First-principles data

According to MS-PBEl, monoclinic Mg₂Pd₅Ag₃Au₂ (space group Cm) (remark: doubtful: it includes the strain energy of another functional's geometry) has a ΔE_mix vs. C2/m Mg₂Pd₅Au₅ and C2/m Mg₂Pd₅Ag₅ of -14.53 meV per atom.